{"formula": "Y4CoAl", "sg": "#216", "xc": "DFT-r2SCAN", "electronic DOS at the Fermi energy [per eV per atom]": 0.58}
{"formula": "BaCaAu2In2", "sg": "P-3m1", "xc": "DFT-r2SCAN", "electronic DOS at the Fermi energy [per eV per atom]": 0.79}